Computed values

Within HSE06, Hg on C's site in C [Fd-3m] (charge 0, spin 1, about C2v symmetry, nucleus: C with 3 C at 1.47 to 1.51 Å and 1 Hg at 1.91 Å, 3.14 Å from the atom with the most spin, mean of 2 alike) is found to have an isotropic ¹³C hyperfine coupling a of 5.81 MHz, an axial ¹³C hyperfine coupling b (A∥ = a + 2b) of 7.98 MHz, a net spin on the atom (in its Voronoi cell) of 0.135 electrons, a net s spin on the atom (in its PAW sphere) of 0.004 electrons and a net p spin on the atom (in its PAW sphere) of 0.088 electrons. A Sc–P defect pair (Sc_Si–P_C) in 4H-carborundum (4H polytype, charge +1, spin 1/2, on the quasi-cubic site of C and the quasi-cubic site of Si, about Cs symmetry, nucleus: C with 3 Si at 1.86 to 1.91 Å and 1 Sc at 2.14 Å, with the most spin) was studied in DD-PBE0 on HSE06 geometries, where its isotropic ¹³C hyperfine coupling a equals 55.8 MHz, its axial ¹³C hyperfine coupling b (A∥ = a + 2b) equals 50.1 MHz and its net spin on the atom (in its Voronoi cell) equals 0.524 electrons.